Calculated properties

Compound  System  Theory  Remark  Bond dissociation energy (BDE) at 0 K [eV]
gas-phase dissociation Htriaz → (CH3)2CHNNNH + iPr  parent molecule: 1,3-diisopropyltriazene  ωB97M-V//ωB97X-D3(BJ)  not checked against measurements  3.30
the gas-phase dissociation Zr(NCO)4 → Zr(NCO)3 + NCO  -  r2SCAN-D4//ωB97X-D3(BJ)  not checked against measurements  5.07
cleavage of the SiF(NCO)–F bond in gas-phase SiF₂(NCO)  -  ωB97M-V//ωB97X-D3(BJ)  not checked against measurements  4.46
reaction Ir(CO)(PH₃)(g) → Ir(CO)(g) + PH₃(g)  -  B2GP-PLYP-D3(BJ)//ωB97X-D3(BJ)  not checked against measurements  1.90
gas-phase dissociation PMe2(NHMe) → PMe2 + NHMe  -  ωB97M-V//ωB97X-D3(BJ)  not checked against measurements  3.24
the gas-phase dissociation RuO2Br → RuOBr + O  -  B2GP-PLYP-D3(BJ)//ωB97X-D3(BJ)  not checked against measurements; a ground state's spin is unsure  5.46
gas-phase dissociation GeMe(SiH3) → Ge(SiH3) + CH3  -  ωB97M-V//ωB97X-D3(BJ)  not checked against measurements  2.65
gas-phase dissociation SiH(OMe) → Si(OMe) + H  -  CCSD(T)//ωB97X-D3(BJ)  not checked against measurements  3.18
cleavage of the CF₃CHO–H bond in gas-phase OCH₂CF₃  parent molecule: 2,2,2-trifluoroethoxyl radical  r2SCAN-D4//ωB97X-D3(BJ)  not checked against measurements  1.20
the gas-phase dissociation AsO2Br → AsOBr + O  -  r2SCAN-D4//ωB97X-D3(BJ)  not checked against measurements  3.01
cleavage of the CHClI–Cl bond in gas-phase CHCl₂I  -  B2GP-PLYP-D3(BJ)//ωB97X-D3(BJ)  not checked against measurements  3.06
the gas-phase dissociation BCl2(OSiH3) → BCl2 + SiH3O  -  r2SCAN-D4//ωB97X-D3(BJ)  not checked against measurements  6.05
cleavage of the TaCl–O bond in gas-phase TaOCl  -  PBE0-D3(BJ)//ωB97X-D3(BJ)  not checked against measurements; a ground state's spin is unsure; lacks the spin-orbit correction  8.22
the gas-phase dissociation ZrCl3(NEt2) → ZrCl2(NEt2) + Cl  -  ωB97M-V//ωB97X-D3(BJ)  not checked against measurements  5.03
the gas-phase dissociation GaH2Et → GaH2 + C2H5  -  ωB97M-V//ωB97X-D3(BJ)  not checked against measurements  2.99
cleavage of the TaCl₂(NH₂)–Cl bond in gas-phase TaCl₃(NH₂)  -  CCSD(T)//ωB97X-D3(BJ)  not checked against measurements; a ground state's spin is unsure  4.40
gas-phase dissociation CoCp(CO)(NH3) → Co(CO)(NH3) + Cp  -  r2SCAN-D4//ωB97X-D3(BJ)  not checked against measurements; the double hybrid and the other functionals disagree; a ground state's spin is unsure  2.71
gas-phase dissociation MoO2(OMe) → MoO2 + OCH3  -  r2SCAN-D4//ωB97X-D3(BJ)  not checked against measurements  4.35
cleavage of the In(OH)₂–H bond in gas-phase InH(OH)₂  -  r2SCAN-D4//ωB97X-D3(BJ)  not checked against measurements  2.74
cleavage of the GaCl(AsH₃)–Cl bond in gas-phase GaCl₂(AsH₃)  -  r2SCAN-D4//ωB97X-D3(BJ)  not checked against measurements  2.51
cleavage of the WHF₄–F bond in gas-phase WHF₅  -  PBE0-D3(BJ)//ωB97X-D3(BJ)  not checked against measurements  4.29
gas-phase dissociation TaF4(OiPr) → TaF4 + OiPr  -  r2SCAN-D4//ωB97X-D3(BJ)  not checked against measurements  4.64
cleavage of the CF₃CFCF₂CF₃–F bond in gas-phase C₄F₁₀  parent molecule: decafluorobutane  ωB97M-V//ωB97X-D3(BJ)  not checked against measurements  4.91
the gas-phase dissociation BMeCl2 → BMeCl + Cl  -  CCSD(T)//ωB97X-D3(BJ)  not checked against measurements  5.18
the gas-phase dissociation CF3CF2CHF2 → C2F5 + CHF2  parent molecule: 1,1,1,2,2,3,3-heptafluoropropane  B2GP-PLYP-D3(BJ)//ωB97X-D3(BJ)  not checked against measurements  3.77
cleavage of the MoFCl₂–F bond in gas-phase MoF₂Cl₂  -  CCSD(T)//ωB97X-D3(BJ)  not checked against measurements  4.55
gas-phase dissociation BCl3(PMe3) → BCl3 + PMe3  -  B2GP-PLYP-D3(BJ)//ωB97X-D3(BJ)  not checked against measurements  1.34
the gas-phase dissociation MnBr(CO)5 → Mn(CO)5 + Br  -  r2SCAN-D4//ωB97X-D3(BJ)  not checked against measurements  2.66
cleavage of the LaCl–O bond in gas-phase LaOCl  -  r2SCAN-D4//ωB97X-D3(BJ)  not checked against measurements; a ground state's spin is unsure  7.64
the gas-phase dissociation MeNHNH2 → NHMe + NH2  parent molecule: methylhydrazine  PBE0-D3(BJ)//ωB97X-D3(BJ)  not checked against measurements  2.62
the gas-phase dissociation SbI3 → SbI2 + I  -  r2SCAN-D4//ωB97X-D3(BJ)  not checked against measurements  2.03
the gas-phase dissociation ZnF(NH2) → Zn(NH2) + F  -  PBE0-D3(BJ)//ωB97X-D3(BJ)  not checked against measurements  5.23